ThPbTl2Se4 (P2/m, No. 10) by hybrid DFT (HSE06) -> calculated band-gap energy 1.56 eV
Zn3Ni4 (R-3, No. 148) by DFT (r2SCAN) -> perceptual lightness L* 81, redness (a*) -1, b* coordinate in CIELAB colour space 12, chroma C* 12